First-principles data

amorphous mixed oxide of indium, gallium and zinc in the atomic proportions 1:1:4, O atom (of those within 4 Å) whose 1s level changes most at interstitial H (charge -1) / r2SCAN ΔSCF (remark: not checked against measurements; a learned potential made the glass; some sites include a lasting rearrangement of the glass; most sites probably have a lower form) / 1σ spread of the O 1s core-level binding-energy shift over 24 sites: 0.50 eV
amorphous mixed oxide of indium, gallium and zinc in the atomic proportions 1:2:1, O atom (of those within 4 Å) whose 1s level changes most at an O vacancy (charge +2) / LAK ΔSCF on r2SCAN geometries (remark: not checked against measurements; a learned potential made the glass; some sites aren't minima in HSE06; some sites include a lasting rearrangement of the glass) / 1σ spread of the O 1s core-level binding-energy shift over 34 sites: 0.43 eV
amorphous mixed oxide of indium, gallium and zinc in the atomic proportions 2:1:1, O atom (of those within 4 Å) whose 1s level changes most at an O vacancy (charge +2) / LAK ΔSCF on r2SCAN geometries (remark: not checked against measurements; a learned potential made the glass; some sites aren't minima in HSE06; some sites include a lasting rearrangement of the glass) / 1σ spread of the O 1s core-level binding-energy shift over 34 sites: 0.40 eV
amorphous mixed oxide of indium, gallium and zinc in the atomic proportions 1:1:2, O atom (of those within 4 Å) whose 1s level changes most at interstitial H (charge -1) / HSE06 ΔSCF on r2SCAN geometries (remark: not checked against measurements; a learned potential made the glass; some sites include a lasting rearrangement of the glass; most sites probably have a lower form) / 1σ spread of the O 1s core-level binding-energy shift over 33 sites: 0.39 eV